DFT results

At the DFT-r2SCAN level, brittle cleavage parallel to the (100) crystallographic plane of HfO2 (hafnium dioxide) in Pca2_1 (polar orthorhombic structure, axes b < c < a, cut between atomic planes 0.17 Å apart, with O outermost on both sides) shows a cleavage stress σ at an opening of 0.15 Å (unrelaxed) of 23.2 GPa, a cleavage stress σ at an opening of 0.3 Å (unrelaxed) of 35.0 GPa, a cleavage stress σ at an opening of 0.45 Å (unrelaxed) of 39.1 GPa, a cleavage stress σ at an opening of 0.49 Å (unrelaxed) of 39.3 GPa, a cleavage stress σ at an opening of 0.6 Å (unrelaxed) of 38.4 GPa and a cleavage stress σ at an opening of 0.8 Å (unrelaxed) of 33.5 GPa.
According to PBEsol ΔSCF on r2SCAN+rVV10 geometries, a surface Pt atom (bonded to H and 9 Pt; level with the adsorbate-free surface's top heavy atom; one of 3 alike) beside the adsorbed product of the step SiHMe3 → SiMe3* + H* on Pt(111) (clean surface) (coverage = 0.94/nm2) (remark: its lab check passed, but had no case like this; the program warned about the relaxation's electronic state; the product may have lower forms) has a BE(Pt 4f7/2) relative to the Fermi edge with single-line experimental calibration of 70.84 eV and a Pt 4f7/2 core-level shift with respect to the substrate line of -0.22 eV.
At the ωB97X-D3(BJ) level, gaseous CoH(cod) (name: (1,5-cyclooctadiene)hydridocobalt) (remark: a ground state's spin is unsure) shows a ZPE correction of 5.142 eV.
At the r2SCAN+rVV10//rev-vdW-DF2 level, SiH4 adsorbed on a silicon-terminated CoSi2(111) slab precovered with 5.4 cobalt atoms per nm² (1.12 nm² of surface per periodic cell) (remark: the same calculation in rev-vdW-DF2 missed its lab check on clean surfaces; may include the slab's own magnetism; an adsorbed state may be short-lived; it may split as it lands; it binds differently on the clean surface) shows a ΔΔE_ads vs. clean surface (positive = weaker binding) of -1.38 eV.
At the HSE06 ΔSCF on r2SCAN+rVV10 geometries level, a surface Cu atom (bonded to O; 2.8 Å below the adsorbate-free surface's top heavy atom) beside reacted Si2Cl6 (split into Cl4Si2 (on Cu and O) and 2 × Cl (on Cu)) on bare Cu2O (111) substrate (coverage = 0.81/nm2) (remark: its lab check passed, but had no case like this; another termination may be more stable; the surface is metastable, as it has a lower form; other products may be lower; less sure, as electrons probably drifted into a level that the hole pulls down; less sure for a transition metal in a compound) shows a Cu 2p3/2 core-level shift with respect to the substrate line of 0.12 eV.
At the DFT (LDA) level, ZrO2 + 12.5 at.% Gd (cation basis), orthorhombic Pbca, antipolar, with 3.12% of O sites empty to balance the dopant charge (polar-phase (001) in-plane lattice, ε_∥ = +2%, this phase in its lowest-energy epitaxial orientation, single quasirandom Zr28Gd4O62 supercell) (remark: not checked against measurements) shows a smallest pseudocubic lattice constant of 4.971 angstrom, an intermediate pseudocubic lattice constant of 5.166 angstrom and a longest cell edge in the pseudocubic setting of 5.333 angstrom.
According to DFT-r2SCAN, an O atom (bonded to 2 Ga and 1 Zn; 3.76 Å from the defect) at interstitial H (charge -1; as a hydroxyl; nearest metals Zn at 2.3 Å, Zn at 2.4 Å, In at 2.6 Å, Ga at 2.6 Å and Ga at 2.7 Å) in In-Ga-Zn oxide (amorphous, 2:3:1 metal atomic ratio) (remark: not checked against measurements; a learned potential made the glass; metals trap two of the electrons, and in HSE06 such forms are almost never as stable as charge +1; includes a lasting rearrangement of the glass; without the cell's charged background, about 0.2 eV higher per unit of positive charge; with the core hole its sign may differ) has an initial-state O 1s binding energy relative to the average for oxygen in the defect-free film of 0.18 eV and an initial-state contribution to the O 1s binding energy shift, referenced to the same atom with no defect present of 0.09 eV.
At the r2SCAN+rVV10 level, PH3/Si(111):OH, with each top-layer Si bonded to a single OH (adsorbed as the whole molecule, 0.87 per square nanometre) (remark: an idealized termination) shows a substrate deformation energy E_def,sub of 0.07 eV, a distortion energy of the adsorbate, E_dist,ads of 0.01 eV, an interaction energy of adsorbate and substrate frozen in their adsorbed geometries of -0.38 eV, a non-local dispersion part of the adsorption energy of -0.13 eV, a zero-point vibrational energy difference upon adsorption of 0.06 eV and a harmonic wavenumber of the highest-frequency adsorbate mode of 2463 cm^-1.
According to RPBE, a regular Zr-O bond near the interface of orthorhombic Hf0.5Zr0.5O2(100) on amorphous SiO2 (0.6 Å into the orthorhombic Hf0.5Zr0.5O2 from interface 1, total charge 0, reaction: Zr-O + H2O → Zr-OH + H-O) (remark: one path at one site in one model; not checked against measurements) has a reaction energy, ΔE of -0.33 eV.
At the r2SCAN+rVV10 level, a C atom (in C6H15O6Si; bonded to H, 2 O and C) of the adsorbed product of the step O-Si(OEt)3* + O3 → O-Si(OEt)2(OCHMe-OOOH)* (earlier: Si(OEt)4 binds at O-H and loses OEt as EtOH) on (101) face of alpha-cristobalite SiO2 carrying 4.9 hydroxyls per square nanometre as single silanols (coverage = 0.61/nm2) (remark: the product may have lower forms) shows a C-H bond distance of 1.09 angstrom, a C-O bond distance of 1.41 angstrom, a bonded C–C distance of 1.51 angstrom and a height above the topmost non-hydrogen atom of the adsorbate-free surface of 2.1 angstrom.
At the DFT (LDA) level, monoclinic Hf0.5Zr0.5O2, space group P21/c, with Sr on 6.25% and Nb on 12.5% of cation sites (fully relaxed, single Hf13Zr13Nb4Sr2O64 SQS) shows a mean static relative permittivity at constant strain of 20.1, a lowest principal clamped static permittivity ε^S of 16.0, an intermediate principal static dielectric constant at constant strain of 21.2 and an ε_max^S (static, largest principal value) of 22.9.
According to rev-vdW-DF2, AlCl3 adsorbed on Al/Sc-terminated Al3Sc(111) precovered with 2.5 Me-amd per nm² (2.03 nm² cell, Me-amd: N,N'-dimethylacetamidinate) (remark: this method missed its lab check on clean surfaces; the layer rearranges into a higher form than its reference, and a lower one may exist; the clean surface's cell may differ in width) has a ΔΔE_ads vs. clean surface (positive = weaker binding) of -0.02 eV.
At the ωB97M-V//ωB97X-D3(BJ) level, the gas-phase abstraction Rh(MeCp)(chd) + O → Rh(cyclo[CH2CHCHCHCHCH])(MeCp) + OH (chd: 1,3-cyclohexadiene) (remark: this method missed its lab check on transition metals' reaction enthalpies) shows a Δ_rH(298 K) of -91.5 kJ/mol, a free enthalpy of reaction Δ_rG at 100 °C and 1 bar of -105.3 kJ/mol, a free enthalpy of reaction Δ_rG at 200 °C and 1 bar of -109.1 kJ/mol, a free enthalpy of reaction Δ_rG at 300 °C and 1 bar of -112.9 kJ/mol and a free enthalpy of reaction Δ_rG at 400 °C and 1 bar of -116.8 kJ/mol.
At the DFT-r2SCAN level, an In atom (bonded to 5 O; to 6 O without the defect; 2.35 Å from the defect) at an O vacancy (charge +2; the missing O was bonded to 3 In; nearest metals In at 2.3 Å, In at 2.4 Å, In at 2.5 Å, Zn at 3.2 Å and In at 3.4 Å) in In-Ga-Zn oxide (amorphous, 2:1:2 metal atomic ratio) (remark: such values missed their lab check, which had only other elements; a learned potential made the glass; includes a lasting rearrangement of the glass) shows a ¹¹⁵In NQCC (C_Q) of 140 MHz and a η_Q of 0.78.
According to DFT-r2SCAN, F on O's site next to P on Si's site in HfSiO4 in I41/amd (in its lowest form at each charge) (remark: not checked against measurements) has a lowest eigenvalue of the elastic dipole tensor in charge state 0 (positive for lattice expansion) of 0.5 eV, an intermediate principal elastic dipole component, charge 0 (sign convention: positive = expansive) of 2.4 eV and a largest principal value of the elastic dipole tensor in charge state 0 (positive for lattice expansion) of 8.2 eV.
According to DFT-r2SCAN, an In atom (bonded to 5 O at 2.05 to 2.34 Å) in a-InZnO (In:Zn = 5:1) (defect-free quenched configuration #4) (remark: such values missed their lab check, which had only other elements; a learned potential made the glass) has a ¹¹⁵In NQCC (C_Q) of -351 MHz and a η_Q of 0.43.
At the RPBE on rescaled rev-vdW-DF2 geometries level, one Pd atom filling a single Ni vacancy 1.6 Å beneath the Ni/Si-terminated (010) facet of NiSi (axis convention b < a < c) (remark: the same calculation in rev-vdW-DF2 missed its lab check on pure metals) shows a formation energy of substitutional Pd on the Ni site, referenced to solid Pd and ferromagnetic solid Ni of 0.23 eV and an energy change on moving the impurity to this site from an equivalent site 5.0 Å below the surface of 0.02 eV.
According to DFT-r2SCAN, the Σ67 (337)[1-10] symmetric tilt grain boundary in rock-salt MgO has a minimum Mg-Mg distance of 2.58 angstrom, a minimum interatomic distance between Mg and O of 1.98 angstrom and a minimum O-O distance of 2.61 angstrom.
At the transition-state theory on HSE06-D3(BJ)//r2SCAN+rVV10 level, the reaction H* + H* → H2(g) (recombinative desorption) at two neighbouring top atoms (Al-H and Al-H) on AlN(0001) covered with H (three in four outer atoms covered by H, A = 1.00 nm²) (remark: r2SCAN+rVV10 missed its lab check on barriers; a higher saddle may lie on the way; the products lie above the transition state) shows a common logarithm of the barrier-crossing rate coefficient in s⁻¹ at 1100 °C of 4.7, a common logarithm of the barrier-crossing rate coefficient in s⁻¹ at 1350 °C of 6.1 and a common logarithm of the barrier-crossing rate coefficient in s⁻¹ at 1600 °C of 7.1.
At the LAK on r2SCAN geometries level, an O atom (bonded to 1 Ga and 3 Zn; 2.70 Å from the defect) at an O vacancy holding one H (charge +1; as H on metal; the missing O was bonded to 1 Ga and 3 Zn; nearest metals Ga at 1.7 Å, Zn at 2.0 Å, Zn at 2.1 Å, Zn at 2.6 Å and Zn at 3.4 Å) in In-Ga-Zn oxide (amorphous, 1:3:6 metal atomic ratio) (remark: such values missed their lab check; a learned potential made the glass; the sign means little, as η is near 1) shows a ¹⁷O quadrupole coupling C_Q (eQV_zz/h) of -2.19 MHz.
According to rev-vdW-DF2, a 3-atom Mo cluster on bare monoclinic WO3(001) (lowest form found, unreacted with the surface) (remark: the same calculation in r2SCAN+rVV10 missed its lab check; an atom lies within the surface; may include a change of the surface itself; rests on an intact structure that is metastable against reacting with the surface; a cluster reacted with the surface in this method) has a binding energy per atom relative to isolated adatoms (positive = bound) of -0.19 eV.
According to r2SCAN ΔSCF on r2SCAN+rVV10 geometries, a C atom (in C2H5; bonded to 2 H and C, and to Ge of the surface) of reacted AlEt3 (split into C4H10Al (on Ge) and C2H5 (on Ge)) on bare Ge(100), with buckled dimers (p(2×2)) (coverage 0.78 per nm²) (remark: its lab check passed, but had no case like this; other products may be lower) has a C 1s binding energy (referenced to the vacuum level of the adsorbate-free surface, calibrated to one measured line) of 288.64 eV.
According to r2SCAN+rVV10 on rev-vdW-DF2 geometries, an ordered monolayer of the carboxylic acid C12H22O2 (R-COOH → RCOO* + ½ H2, R = undec-10-enyl) on unmodified tantalum (110) (3.72 molecules/nm², 2 per cell) (remark: this kind of calculation missed its lab check; such changes were mostly too negative; a carboxylate has bent over, and binds through its carbon too) has a WF shift vs. uncoated substrate of -1.28 eV.
According to ωB97X-D3(BJ), the transition state for the gas-phase protolysis reaction RuOClF3 + HCl → RuOCl2F2 + HF (on the singlet potential energy surface) has a H-F distance (forming bond) of 1.33 angstrom and a Mayer bond order of the incipient H···F bond of 0.25.